Simulation summary

rev-vdW-DF2//r2SCAN+rVV10 predicts that Zr(NEtMe)4 adsorbed on fluorinated bixbyite In2O3(111), with 3.4 bridging F per nm² (coverage 0.56 per nm², intact) (remark: not checked against measurements; a bond of the surface opens) has an adsorption energy (negative if bound) of -2.18 eV.

optB88-vdW//rev-vdW-DF2 predicts that the elementary step Rh(acac)3* → Rh(CH3C(O)CHC(CH2)O)(acac)2* + H* on Rh(111) with 15.9 Zn nm⁻² preadsorbed (1.57 nm² cell, acac: acetylacetonate) (remark: the same calculation in rev-vdW-DF2 missed its lab check on clean surfaces' barriers) has an activation energy from the adsorbed reactant of 1.74 eV and a transition-state energy relative to the gas-phase reactant of 1.02 eV.

RPBE on r2SCAN geometries predicts that the recoil ejection of O from the surface of amorphous Al2O3 bearing F, in a rearranged configuration (outward normal impulse on the oxygen atom, bound to the surface via 3 aluminum neighbors and recessed 1.41 Å from the highest atom, 1.11 nm² simulation cell at 0 K) (remark: not checked against measurements; a learned potential made the glass) has a ΔE for removal of neutral O to infinity (all atoms frozen) of 9.15 eV.

HSE06 on r2SCAN geometries gives an O atom (bonded to 2 In and 1 Ga; to 2 In and 2 Ga without the defect; 3.19 Å from the defect) at an O vacancy holding two H (charge +2; as one H on metal and a hydroxyl; the missing O was bonded to 2 In and 1 Ga; nearest metals Ga at 1.9 Å, In at 2.2 Å, In at 2.2 Å, In at 3.4 Å and In at 3.7 Å) in amorphous In-Ga oxide (In:Ga = 2:1) (remark: such values missed their lab check; a learned potential made the glass) a ¹⁷O C_Q of 3.85 MHz.

optB88-vdW//rev-vdW-DF2 gives the splitting of surface-bound Ni(CH2CHCH2)2 into surface-bound Ni(CH2CHCH2)(CH2CHCH) and H on the Ni/Si-terminated (111) face of NiSi already carrying 5.2 adsorbed chlorine atoms per square nanometer (supercell area of 1.16 nm²) (remark: the same calculation in rev-vdW-DF2 missed its lab check on clean surfaces' barriers; the barrier may be too high, as the path starts above the reactants' lowest state; the layer rearranges into a higher form than its reference, and a lower one may exist; the search may have missed a lower arrangement of the layer; it binds differently on the clean surface) a ΔETS relative to the clean surface (gas-phase reference for both) of 1.60 eV.

DFT (r2SCAN) predicts that beryllium diffusion via vacancies in Al3Sc (scandium trialuminide) [Pm-3m] (replacing aluminum, with an aluminum-site vacancy as its partner) (remark: not checked against measurements; activation energies built on it missed their lab check) has a migration energy for three-dimensional diffusion of 1.11 eV and a peak energy of the highest impurity–vacancy exchange step, measured from the most strongly bound impurity–vacancy pair of 1.02 eV.

hybrid DFT (HSE06) predicts that Nb_Se defect in a free-standing 2H-MoSe2 monolayer (remark: a charge is only barely stable) has a thermodynamically stable charge state with the Fermi level at mid-gap of 0.00 e, a highest accessible stable charge state q of 1 e and a q_min (stable charge states) of -1 e.

LAK on r2SCAN geometries predicts that an O atom (bonded to 1 In and 2 Ga at 1.85 to 2.08 Å) in amorphous In-Ga-Zn oxide (In:Ga:Zn = 1:4:1) (defect-free, quenched sample 3) (remark: such values missed their lab check; a learned potential made the glass) has a ¹⁷O C_Q of 3.82 MHz.

CCSD(T)//ωB97X-D3(BJ) gives the gas-phase dissociative ionization e⁻ + YEt2(NH2) → YEt2⁺ + NH2 + 2 e⁻ (remark: not checked against measurements) a thermodynamic threshold energy at 0 K of 9.48 eV.

r2SCAN+rVV10 predicts that a Mo atom (in Cl3Mo; bonded to 3 Cl, and to 2 O of the surface) of the adsorbed product of the step O-H* + O-MoCl4* → (O)2MoCl3* + HCl (earlier: MoCl5 binds at O-H and loses Cl as HCl) on amorphous SiO2 surface at a coverage of 4.1 OH per nm² (surface concentration Γ = 0.69 nm⁻²) (remark: one small patch, and a learned potential made the glass; the surface is metastable, as it has a lower form; the product may have lower forms) has a distance from Mo to its nearest bonded Cl neighbour of 2.26 angstrom, a maximum Mo–Cl bond length of 2.35 angstrom, a shortest Mo(adsorbate)–O(surface) bond length of 1.78 angstrom, a longest adsorbate–surface Mo–O bond of 1.85 angstrom and a height z (z = 0 at the top heavy atom of the adsorbate-free surface) of 0.7 angstrom.

DFT-PBEsol predicts that Pca2₁ HfO2 with Mg on 6.25% and Mo on 6.25% of the cation sites (0 GPa, one Hf28Mg2Mo2O64 quasirandom supercell, spatially uniform +P to −P switching, cross-plane oxygen motion through Pbcm) (remark: the same calculation in r2SCAN+rVV10 missed its lab check; real films switch at far lower fields) has a theoretical intrinsic coercivity from the steepest slope of the polarization-reversal path, forward of 17.1 MV/cm and an ideal coercive field from the steepest point of the switching energy profile, backward of 16.1 MV/cm.

r2SCAN on HSE06 geometries predicts that a gallium atom occupying a zirconium lattice site adjacent to a chlorine atom occupying an oxygen lattice site in monoclinic zirconium oxide (charge +1, spin 1/2, on the O site with 3 Zr at a mean 2.09 Å, about C1 symmetry, nucleus: Cl with 1 Ga at 2.34 Å and 2 Zr at 2.50 to 2.62 Å, part of the defect, 2.87 Å from the atom with the most spin) (remark: this charge is never the stable one) has a ³⁵Cl nuclear quadrupole coupling constant e²qQ/h of -16.6 MHz and a spin density integrated over the atom's Voronoi cell of 0.018 electrons.

DD-PBE0 on HSE06 geometries gives a substitutional tin atom adjacent to a substitutional magnesium atom in diamond (carbon) (charge -1, spin 1/2, about C1 symmetry, nucleus: C with 3 C at 1.49 to 1.53 Å and 1 Mg at 2.00 Å, 2.14 Å from the atom with the most spin) an isotropic HFCC for ¹³C of 165 MHz, a dipolar part of the ¹³C hyperfine interaction, (A∥ − A_iso)/2 of 34.7 MHz and a spin density integrated over the atom's Voronoi cell of 0.294 electrons.

PBEsol on HSE06 geometries predicts that a zinc atom occupying a gallium lattice site adjacent to a scandium atom occupying a gallium lattice site in wurtzite gallium(III) nitride (charge 0, spin 1/2, about Cs symmetry, nucleus: Ga with 4 N at 1.91 to 1.95 Å, 3.82 Å from the atom with the most spin, mean of 2 alike) (remark: the isotropic part lacks core polarization) has an A_iso(⁶⁹Ga) of -14.0 MHz and a dipolar hyperfine coupling T(⁶⁹Ga) (A∥ = A_iso + 2T) of -0.61 MHz.

DFT (r2SCAN) predicts that 4H-SiC:Al (P63mc, 0.781% of C sites, [Al] = 3.8×10²⁰ cm⁻³) (dopants: neutral and periodic, site: quasi-cubic, neighbors: 4 Si, lattice: undoped r2SCAN, site symmetry: 3m, SOC: off) (remark: not checked against measurements; another form is close in energy, and other methods may prefer it) has an Al character of the CBM of 0.6 % and a difference in conduction band edge energy between spin channels (minority minus majority) of 0.007 eV.

transition-state theory on r2SCAN+rVV10 predicts that a single Si atom adsorbed on Ag(110) (remark: this method missed its lab check on barriers) has a surface-diffusion hop rate per path, lowest-barrier direction, 25 °C of 3.4e+07 s⁻¹, a surface-diffusion hop rate per path, lowest-barrier direction, 100 °C of 3.5e+08 s⁻¹, a surface-diffusion hop rate per path, lowest-barrier direction, 250 °C of 4.9e+09 s⁻¹ and a surface-diffusion hop rate per path, lowest-barrier direction, 400 °C of 2.1e+10 s⁻¹.

r2SCAN+rVV10 predicts that a wurtzite Al0.67Sc0.33N(0001) film sandwiched between Ti-terminated TiN(111) electrodes under short-circuit conditions (8 cation planes thick, ordered alloy with zigzag chains of the rarer cation, rock-salt TiN strained to fit the film, single domain, with Ga in place of all the outermost cations at its top interface, polarized toward the top interface, at the interface that the polarization points away from) (remark: not checked against measurements; the electrode is strained by up to 5.6%; an interface reacted) has a N(film)–Ti(electrode) contacts per unit interface area of 25.3 per nm², a smallest interatomic separation between film-side N and electrode-side Ti of 2.25 angstrom, a mean contact distance d(N_film–Ti_electrode) of 2.31 angstrom, an Al(film)–Ti(electrode) contacts per unit interface area of 14.5 per nm², a smallest interatomic separation between film-side Al and electrode-side Ti of 2.62 angstrom and a mean contact distance d(Al_film–Ti_electrode) of 2.86 angstrom.

r2SCAN on HSE06 geometries predicts that Bi on Si's site in Si2N2O [Cmc21] (charge 0, spin 1/2, about C1 symmetry, nucleus: N with 2 Si at 1.68 Å and 1 Bi at 2.11 Å, 3.95 Å from the atom with the most spin) (remark: in a test radical the isotropic part was over 25% off the all-electron value) has a ¹⁴N isotropic hyperfine coupling constant of 47.3 MHz and an axial part b of the ¹⁴N hyperfine interaction (A∥ = a_iso + 2b) of 12.6 MHz.

DFT (r2SCAN) predicts that O_i defect in amorphous Ga-Zn oxide, cation ratio Ga:Zn = 1:5 (charge 0, as a peroxide ion, with O bonded to Zn at 2.02 Å, Zn at 2.03 Å, Zn at 2.10 Å, and O bonded to Zn at 1.96 Å, Zn at 2.16 Å) (remark: a learned potential made the glass) has a d(O–O) of 1.501 angstrom, an ω_max of the defect (harmonic, host fixed) of 818 cm⁻¹ and an average partial charge of that oxygen from Bader analysis of -0.72 e.

DFT (r2SCAN) gives a Zn atom (neighbours O at 1.97, 1.98 and 2.01 Å; H at 1.58 Å; nearest metal Zn at 2.72 Å; 1.58 Å from the defect) at interstitial H (charge -1; as H on metal; nearest metals Zn at 1.6 Å, Zn at 1.8 Å, Zn at 2.2 Å, Zn at 3.3 Å and Zn at 3.3 Å) in amorphous In-Zn oxide (In:Zn = 1:5) (remark: not checked against measurements; a learned potential made the glass; usually not the lowest form at this charge; includes a lasting rearrangement of the glass; without the cell's charged background, about 0.2 eV higher per unit of positive charge; with the core hole its sign may differ) a Zn 1s XPS binding energy shift (initial-state approximation) referenced to the mean of all Zn sites in the defect-free film of 0.49 eV and an initial-state ΔBE(Zn 1s) vs. the same atom without the defect of 0.34 eV.

HSE06 on r2SCAN geometries gives a Zn atom (bonded to 3 O; to 4 O without the defect; 2.38 Å from the defect) at an O vacancy (charge 0; the missing O was bonded to 2 Ga and 1 Zn; nearest metals Ga at 1.5 Å, Ga at 1.6 Å, Zn at 2.4 Å, Zn at 3.1 Å and Ga at 3.2 Å) in amorphous ternary oxide containing gallium and zinc in a mole ratio of 2 to 1 (remark: such values missed their lab check; a learned potential made the glass) a zinc-67 quadrupolar coupling C_Q of 56.5 MHz.

ωB97X-D3(BJ) gives the gas-phase Hf(CH3)I3···Al(CH3)3 adduct formed prior to ligand exchange to Hf(CH3)2I2 and Al(CH3)2I (singlet state) a C–Al Mayer BO (additional inter-reactant bond) of 0.71 and a net charge of the first reactant fragment from Hirshfeld population analysis of -0.11 e.

DFT-PBEsol gives amorphous Ta60Ti15N25 (melt-quenched) (remark: a learned potential made the glass) a typical distance from Ti to the nearest atom of the same element of 2.87 angstrom, a Ti-to-closest-N separation (typ.) of 2.03 angstrom, a Ti-to-closest-Ta separation (typ.) of 2.73 angstrom, a typical distance from N to the nearest atom of the same element of 2.91 angstrom, a N-to-closest-Ta separation (typ.) of 2.08 angstrom and a typical distance from Ta to the nearest atom of the same element of 2.75 angstrom.

hybrid DFT (HSE06) predicts that interstitial Mn in MgZnSe2 [P-4m2] (an ordered alloy) has a d_min(Mn–Se), q = +1 of 2.43 angstrom.

r2SCAN+rVV10 predicts that fluorinated anatase TiO2(001) (4.7 nm⁻² terminal F) after O→F exchange of 4.7 O nm⁻², 2 F per O (1.28 nm² supercell) (remark: a rebuilt layer, which a real surface needn't reach) has a mean net atomic charge (Bader) before modification, surface Ti that gains 1 added F neighbours of 2.36 e, a ⟨q_Bader⟩ after modification, surface Ti coordinated by 1 added F of 2.38 e, a mean d(Ti–O) of intact back bonds, pre-modification, surface Ti receiving 1 added F of 1.946 angstrom and a post-modification average Ti–O back-bond distance (unbroken bonds) at surface Ti sites with 1 added F of 1.942 angstrom.

HSE06 on r2SCAN geometries gives an O atom (bonded to 3 In and 1 Zn; 3.92 Å from the defect) at interstitial H (charge -1; as H on metal; nearest metals In at 1.8 Å, In at 1.9 Å, Zn at 2.6 Å, In at 3.2 Å and Zn at 3.5 Å) in amorphous ternary oxide containing indium and zinc in a mole ratio of 2 to 1 (remark: such values missed their lab check; a learned potential made the glass; usually not the lowest form at this charge) a ¹⁷O C_Q of -2.58 MHz.

LAK with a full core hole on r2SCAN geometries predicts that an O atom (neighbours Ga at 1.86 Å (which has 4 O), In at 2.14 Å (6 O), Zn at 2.15 Å (5 O), In at 2.17 Å (6 O)) in amorphous In-Ga-Zn oxide (In:Ga:Zn = 3:1:1) (defect-free, quenched sample 8, 1 eV broadening, energy scale calibrated to ZnO's measured peak) (remark: not checked against measurements; a learned potential made the glass) has an O K-edge XAS peak cross-section (1st of 3 peaks) of 1.04 Mb, an oxygen K-edge photoabsorption cross section at peak 2 of 3 of 1.00 Mb and an oxygen K-edge X-ray absorption cross section at peak 3 of 3 of 0.89 Mb.

ωB97M-V//ωB97X-D3(BJ) gives the gas-phase InF3 + GeH4 ligand-exchange product complex before dissociation into InHF2 and GeH3F (singlet state) (remark: not checked against measurements) a ΔH(298 K) relative to separated reactants of -116.9 kJ/mol.

HISS gives oxygen vacancy with incorporated hydrogen near the interface between amorphous HfO2 and the amorphous SiO2 beneath it (at a depth of 2.7 Å in amorphous HfO2 from interface 1) (remark: one site in one model; includes a wider rearrangement of the stack; a lower structure may be missing; the passivant doesn't stay bonded at the defect; not checked against measurements) an Eb(H) at constant q = +2 (vs. free H atom, Eb > 0 means bound) of 1.03 eV.

r2SCAN+rVV10 predicts that one H2O molecule in GeO2 with an amorphous structure (energetically preferred site in one glass model, centered 1.74 Å from the nearest atom of the unperturbed network, closest approach H–O at 1.75 Å, guest at rest) (remark: a learned potential made the glass) has a guest harm. vib. freq. (highest, glass fixed) of 3710 cm⁻¹, a harmonic vibrational frequency of the guest's 2nd highest mode with the glass atoms frozen of 3300 cm⁻¹, a guest harm. vib. freq. (3rd highest, glass fixed) of 1590 cm⁻¹, a guest harm. vib. freq. (4th highest, glass fixed) of 810 cm⁻¹, a guest harm. vib. freq. (5th highest, glass fixed) of 630 cm⁻¹ and a guest harm. vib. freq. (6th highest, glass fixed) of 440 cm⁻¹.

r2SCAN+rVV10 gives Sr-site co-substituted SrTiO3 perovskite (1 Bi + 1 Na, 8-f.u. cell) (stress-free P1 cell, most stable ordering found, pseudocubic frame with a ≤ b ≤ c) (remark: not checked against measurements; functionals give different space groups; the cell is polar, so this may be a frozen ferroelectric's response; omits the quantum motion that keeps real SrTiO3 non-polar; includes local shifts around the defects) a point-charge polarization with formal ionic charges of 23.1 μC cm⁻².

r2SCAN+rVV10 gives the etch step Cl(g) → Cl (on its neighbour Si), with the surface's C-Si (the named bond) parted (the first reaction of Cl• near the C-Si dimer bond of (*Si)2(*SiCl)CCl; C in place of the reacting Si atom) on Si(100)-(2×1), with one Cl on each dimer atom (1.18 nm² cell) (remark: the etchant has already bound at the start; the saddle may be that of another motion) a zero-point correction to the activation barrier (from an intermediate) of -0.03 eV.